Computed values

LaAg$_2$Al$_3$ (#191), neutral Al interstitial ($\mathrm{Al_{i}}$), 36-atom host supercell, chemical potentials taken from the elemental phases by BLYP (remark: doubtful: it includes the strain energy of another functional's geometry) → defect formation energy 2.18 eV
YNiCu (Pmma), neutral Y vacancy, 24-atom cell, from the pure elements by DFT (LDA) (remark: doubtful: it includes the strain energy of another functional's geometry) → defect formation energy 4.53 eV
Ga$_6$Al$_2$As$_7$Sb (#25), neutral As vacancy defect ($\mathrm{Vac_{As}}$) (site 2 of 4), 32-atom host supercell, chemical potentials taken from the elemental phases by LAK (remark: doubtful: it includes the strain energy of another functional's geometry) → defect formation energy 3.85 eV
Mg$_3$Y$_3$CuZnGa (#143), neutral Y interstitial ($\mathrm{Y_{i}}$), 27-atom host supercell, chemical potentials taken from the elemental phases by PET-OMAD-S (machine-learned potential) → defect formation energy 2.80 eV
TiCuAl (Amm2), neutral Ti vacancy (next to 5 Al, 7 Cu and 4 Ti), 36-atom cell, from the pure elements by MACE-MPA-0 (machine-learned potential) → defect formation energy 2.30 eV
Ge2SbSe3 (P-1), neutral Ge vacancy (3-fold site), 36-atom cell, from the pure elements by PET-OMat-S (machine-learned potential) (remark: doubtful: it includes the strain energy of another functional's geometry) → defect formation energy 0.90 eV
ZrTi$_4$NbN$_6$ (#10), neutral Ti vacancy defect ($\mathrm{Vac_{Ti}}$) (site 2 of 2), 24-atom host supercell, chemical potentials taken from the elemental phases by MS1 (remark: doubtful: it includes the strain energy of another functional's geometry) → defect formation energy 2.39 eV
Na3GaF6 (R-3), neutral F interstitial, 30-atom cell, from the pure elements by r2SCAN-L (remark: doubtful: it includes the strain energy of another functional's geometry) → defect formation energy 0.55 eV
La$_2$IrAu$_3$Ga$_4$ (#115), neutral Au vacancy defect ($\mathrm{Vac_{Au}}$) (5-fold site), 30-atom host supercell, chemical potentials taken from the elemental phases by r2SCAN+rVV10 → defect formation energy 1.91 eV
Sr$_2$CrTaO$_6$ (#87), neutral O vacancy defect ($\mathrm{Vac_{O}}$) (6-fold site), 30-atom host supercell, chemical potentials taken from the elemental phases by DFT-r2SCAN (remark: not the ground state) → defect formation energy 6.23 eV
Au$_3$Ag$_7$Sn (#156), neutral Sn interstitial ($\mathrm{Sn_{i}}$), 33-atom host supercell, chemical potentials taken from the elemental phases by TM (remark: doubtful: it includes the strain energy of another functional's geometry) → defect formation energy -1.46 eV
Cd$_2$Hg$_2$STe$_3$ (#156), neutral Hg vacancy defect ($\mathrm{Vac_{Hg}}$) (next to 3 S and 1 Te), 32-atom host supercell, chemical potentials taken from the elemental phases by DFT-r2SCAN (remark: doubtful) → defect formation energy 1.59 eV
magnesium hafnate (#148), neutral Hf vacancy defect ($\mathrm{Vac_{Hf}}$), 40-atom host supercell, chemical potentials taken from the elemental phases by DFT (LDA) (remark: doubtful: it includes the strain energy of another functional's geometry) → defect formation energy 16.95 eV
Sc2FeAl4Si2 (I4/mmm), neutral Ar interstitial, 36-atom cell, from the pure elements by r2SCAN-L (remark: doubtful: it includes the strain energy of another functional's geometry) → defect formation energy 6.36 eV
Hf2Pt9Ga (P4/mmm), neutral Pt vacancy (site 2 of 4), 24-atom cell, from the pure elements by DFT-r2SCAN → defect formation energy 2.07 eV
Ti$_3$NbN (#221), neutral Nb interstitial ($\mathrm{Nb_{i}}$), 35-atom host supercell, chemical potentials taken from the elemental phases by DFT-PBEsol → defect formation energy 4.71 eV
SrAl2As2 (R-3m), neutral Sr vacancy, 35-atom cell, from the pure elements by DFT-HSE06 (remark: doubtful: it includes the strain energy of another functional's geometry) → defect formation energy 3.39 eV
ScHfZr$_6$ (#38), neutral Hf-on-Sc antisite defect ($\mathrm{Hf_{Sc}}$), 32-atom host supercell, chemical potentials taken from the elemental phases by SevenNet-l3i5 (machine-learned potential) → defect formation energy 0.06 eV
MgCu$_2$Zn$_{10}$ (#2), neutral Zn vacancy defect ($\mathrm{Vac_{Zn}}$) (14-fold site), 26-atom host supercell, chemical potentials taken from the elemental phases by DFT-r2SCAN → defect formation energy 0.43 eV
NbMoN2 (P-6m2), neutral Nb vacancy, 36-atom cell, from the pure elements by DFT-PBEsol → defect formation energy 1.37 eV
In$_3$Ga$_4$P$_5$As$_2$ (#8), neutral F interstitial ($\mathrm{F_{i}}$), 42-atom host supercell, chemical potentials taken from the elemental phases by DFT-r2SCAN → defect formation energy -1.49 eV
La$_2$Rh$_4$AuAs$_3$ (#115), neutral Rh interstitial ($\mathrm{Rh_{i}}$), 30-atom host supercell, chemical potentials taken from the elemental phases by WC (remark: doubtful: it includes the strain energy of another functional's geometry) → defect formation energy 1.95 eV
Pd$_3$ZnO$_6$ (#65), neutral Zn interstitial ($\mathrm{Zn_{i}}$), 40-atom host supercell, chemical potentials taken from the elemental phases by r2SCAN+D3(BJ) → defect formation energy 1.09 eV
La$_6$P$_3$As$_2$Bi (#12), neutral Xe interstitial ($\mathrm{Xe_{i}}$), 36-atom host supercell, chemical potentials taken from the elemental phases by DFT-HSE06 (remark: doubtful: it includes the strain energy of another functional's geometry) → defect formation energy 5.41 eV
La$_6$CuSe$_5$ (#12), neutral Se vacancy defect ($\mathrm{Vac_{Se}}$) (site 3 of 3), 36-atom host supercell, chemical potentials taken from the elemental phases by SevenNet-l3i5 (machine-learned potential) → defect formation energy 4.52 eV
SiGe (#1), neutral Si vacancy defect ($\mathrm{Vac_{Si}}$) (site 1 of 7), Ge-rich limit, 28-atom supercell by SevenNet-l3i5 (machine-learned potential) (remark: doubtful: a label or description may not fit the structure that was computed) → defect formation energy 1.85 eV
Ca2Al3Si4 (P21), neutral Al vacancy (7-fold site), 36-atom cell, from the pure elements by DFT-PBEsol (remark: doubtful) → defect formation energy 0.03 eV
Fe$_8$Ga (#139), neutral Fe vacancy defect ($\mathrm{Vac_{Fe}}$) (8-fold site), Ga-rich limit, 27-atom supercell by PET-OMat-S (machine-learned potential) → defect formation energy 2.12 eV
Mg$_4$AuCu (#97), neutral Mg-on-Cu antisite defect ($\mathrm{Mg_{Cu}}$), 48-atom host supercell, chemical potentials taken from the elemental phases by DFT-PBEsol → defect formation energy 0.64 eV
K$_2$TaNbO$_6$ (#8), neutral O vacancy defect ($\mathrm{Vac_{O}}$) (site 4 of 4), 30-atom host supercell, chemical potentials taken from the elemental phases by SevenNet-l3i5 (machine-learned potential) → defect formation energy 5.36 eV
InGa$_3$Al$_2$P$_6$ (#5), neutral In interstitial ($\mathrm{In_{i}}$), 36-atom host supercell, chemical potentials taken from the elemental phases by DFT (LDA) (remark: doubtful: it includes the strain energy of another functional's geometry) → defect formation energy 3.34 eV
MoCu$_3$Te$_4$ (#215), neutral Cu interstitial ($\mathrm{Cu_{i}}$), 32-atom host supercell, chemical potentials taken from the elemental phases by DFT-PBEsol → defect formation energy 0.53 eV